First-principles data

crystal, space group, system, method, remark, result
polar o-HfO2 with 6.25% of the cations replaced by Ti, -, "(111) film, -2% epitaxial strain, one Hf30Ti2O64 SQS supercell", r2SCAN, not checked against measurements, cell length a 5.191 Å; lattice constant b 4.974 Å; c-axis length 5.011 Å
gas-phase dissociative ionization e⁻ + CHCl=CHCl → CHCl⁺ + CHCl + 2 e⁻, -, "parent molecule: (Z)-1,2-dichloroethylene", ωB97M-V//ωB97X-D3(BJ), a ground state's spin is unsure, thermochemical threshold at 0 K 15.63 eV
hexagonal Al3Pd2Ca, No. 191, relaxed using the r2SCAN functional, HSE06, -, average Fermi velocity 7.29 ×10⁵ m/s
hydroxylated monoclinic ZrO2 (-111) surface with a bridging OH density of 4.5 nm⁻², -, "reaction O-H* + MoO2Cl2 → O-MoO2Cl* + HCl at a full inhibitor layer of trimethoxy(propyl)silane (bound by Si(nPr)(OMe)3 + H* → SiC5H13O2* + CH4O; 2.3 per nm²), lateral cell area 1.33 nm², under 10 Pa of gas", transition-state theory on HSE06-D3(BJ)//r2SCAN+rVV10, not checked against measurements; no saddle was found; other bonds change too; the products lie above the transition state; with estimated vibrations, "log10 of the net rate per site in s⁻¹ at 250 °C, ignoring competing reactions -4.9; log10 of the net rate per site in s⁻¹ at 400 °C, ignoring competing reactions -3.8; log10 of the net rate per site in s⁻¹ at 550 °C, ignoring competing reactions -3.1"
wurtzite-structure Al0.67Sc0.33N containing 8.33 at.% calcium and 8.33 at.% hafnium relative to total cations, -, "fully relaxed Al24Sc16Hf4Ca4N48 supercell, one special quasi-random structure", LDA, the same calculation in r2SCAN+rVV10 missed its lab check, ε∞ (E ⊥ c) 5.84; high-frequency dielectric constant parallel to the c axis 6.29
titanium interstitial in amorphous Ru37Ta37N26, -, "initially placed in the largest voids and relaxed, averaged over sites", RPBE on r2SCAN geometries, not checked against measurements; a learned potential made the glass, solution energy with respect to elemental bulk Ti -0.71 eV
"amorphous mixed oxide of indium, gallium and zinc in the atomic proportions 3:1:2", -, "H atom (of a hydroxyl; nearest O at 0.987 and 1.75 Å; its O has Zn at 2.01 Å (which has 4 O), Ga at 2.04 Å (5 O), Zn at 2.23 Å (5 O)) at interstitial H (charge +1; as a hydroxyl; nearest metals In at 2.5 Å, Zn at 2.5 Å, Zn at 2.5 Å, Ga at 2.7 Å and Ga at 3.0 Å)", HSE06 on r2SCAN geometries, "such values missed their lab check, which had only other elements; a learned potential made the glass", ²H quadrupolar coupling constant (C_Q) 0.225 MHz; EFG asymmetry parameter η 0.09
Ga–O bond cleavage in Ga(OH)2(H2O)-OGa(OH)2(H2O) (Ga2O3 cluster model) by HO2⁻ in aqueous solution with the anion's O–O bond left intact, -, "3 extra explicit H2O, [etchant] = 1 M, incoming ligand coordinates to the metal first", r2SCAN-D4/SMD//B3LYP-D4, "this method missed its lab check; includes the metal's uptake of water; the metal may hold too few waters; forms with a further bridge, which can be much lower, were left out", "ΔGRC relative to isolated reactants (T = 25 °C) -58.1 kJ/mol; ΔG_TS1 relative to the sum of the isolated reactants (Ga–O bond making, T = 25 °C) -18.3 kJ/mol; ΔG for forming the first intermediate, with the bond unbroken and a new non-water ligand on the metal, from the separate reactants at 25 °C -33.2 kJ/mol; G_rel of the 2nd TS (H transfer, 25 °C, reference: reactants at infinite separation) -36.6 kJ/mol; ΔG(IM2) relative to isolated reactants (bond unbroken, new metal-bound group other than H₂O, T = 25 °C) -37.5 kJ/mol; ΔG(separated reactants → TS3) at 25 °C with 2 H transfers in TS3 -39.7 kJ/mol"